DFT results

When CSnTi3 (Pm-3m, No. 221) is calculated with PET-OMat-S (machine-learned potential), the heat of formation is -0.62 eV per atom. We ran LDA on O3Rb (P2_1, No. 4) and found that its heat of formation is -0.81 eV per atom. We ran PBEsol on O6Sc2SrTi (P-3m1, No. 164) and found that its heat of formation is -3.11 eV per atom. We ran LDA on fluorite-type F2Hg and found that its heat of formation is -1.63 eV per atom. In experiments on it, the formation enthalpy is -422.6 kJ/mol (fluorite (C1), 298.15 K). We ran HSE06 on CsVOBr3Cl (P1) and found that its heat of formation is -1.58 eV per atom. When AsClSe (R3m, No. 160) is calculated with rev-vdW-DF2, the heat of formation is -0.46 eV per atom. We ran HSE06 on CuRuCo4Ni4 (P2/m) (remark: doubtful: the cell isn't fully relaxed) and found that its heat of formation is -0.04 eV per atom. We ran r2SCAN+D3(BJ) on AsCa2Li2P (P-4m2, No. 115) and found that its heat of formation is -1.14 eV per atom. When Cu4Sc3Y (P4/mmm, No. 123) is calculated with PBEsol, the heat of formation is -0.25 eV per atom. When AlCaCuY (F-43m, No. 216) is calculated with r2SCAN+rVV10, the heat of formation is -0.19 eV per atom. When GeO4Pb (P2_1/c, No. 14) is calculated with r²SCAN, the heat of formation is -1.26 eV per atom. When TaCu2 (I4/mmm) is calculated with rev-vdW-DF2 (remark: doubtful: it includes the strain energy of another functional's geometry), the heat of formation is 0.11 eV per atom. When CdGaIrRh (F-43m, No. 216) is calculated with HSE06, the heat of formation is -0.36 eV per atom. We ran r²SCAN on Mn6MoW2 (Fmmm, No. 69) (remark: doubtful) and found that its heat of formation is 0.17 eV per atom. We ran HSE06 on Y2N (P-3m1) and found that its heat of formation is -1.11 eV per atom. When AsHgISr (R-3m, No. 166) is calculated with vdW-DF3-opt1, the heat of formation is -1.04 eV per atom. When CdMg2Se5Zn2 (R3m, No. 160) is calculated with r²SCAN, the heat of formation is -1.06 eV per atom. When As2Ga4PSb (R3m, No. 160) is calculated with r2SCAN+SOC, the heat of formation is -0.37 eV per atom. When Cu2PS4 (I-42m, No. 121) is calculated with PET-OMat-S (machine-learned potential), the heat of formation is -0.25 eV per atom. When CaGeZn (P6_3/mmc, No. 194) is calculated with BEEF-vdW, the heat of formation is -0.52 eV per atom. When Al4CaGa3 (P4/mmm, No. 123) is calculated with HSE06, the heat of formation is -0.17 eV per atom. We ran LAK on CdMg2SeTe3Zn (Amm2, No. 38) (remark: doubtful: it includes the strain energy of another functional's geometry) and found that its heat of formation is -0.82 eV per atom. When Cd2GaLiS4 (I-42m, No. 121) is calculated with PBEsol, the heat of formation is -0.85 eV per atom. When Cu4Si (Im-3m) is calculated with HSE06, the heat of formation is 0.18 eV per atom. We ran MS-B86bl on Cd2Ga2Sr (I4/mmm, No. 139) (remark: doubtful: it includes the strain energy of another functional's geometry) and found that its heat of formation is -0.37 eV per atom. We ran SG4 on Ge3Pb3S2Se2Te2 (Cm, No. 8) and found that its heat of formation is -0.28 eV per atom. We ran MACE-MPA-0 (machine-learned potential) on Ge3SiTa4Ti4 (Amm2, No. 38) and found that its heat of formation is -0.49 eV per atom. We ran r2SCAN+D3(BJ)+SOC on Ti2IrAg (P4/mmm) and found that its heat of formation is -0.39 eV per atom. When BiPtSbZr6 (P-6, No. 174) is calculated with LAK, the heat of formation is -0.65 eV per atom. When Ba2Ga2Sr (P-3m1, No. 164) is calculated with HSE06, the heat of formation is -0.26 eV per atom. When Fe2NiPb (F-43m) is calculated with vdW-DF, the heat of formation is 0.40 eV per atom. We ran MACE-MPA-0 (machine-learned potential) on CInNiRh2 (P4/mmm, No. 123) and found that its heat of formation is -0.13 eV per atom.